* Mg3CdTe4 [P-43m], Si on Cd's site, an ordered alloy: DD-RSH-CAM shortest Si–Te separation, defect charge +2 2.53 Å, Si dopant offset from the lattice site at q = +2 0.02 Å, shortest Si–Te separation, defect charge +1 2.68 Å, Si dopant offset from the lattice site at q = +1 0.01 Å, shortest Si–Te separation, defect charge -1 2.77 Å, Si dopant offset from the lattice site at q = -1 1.45 Å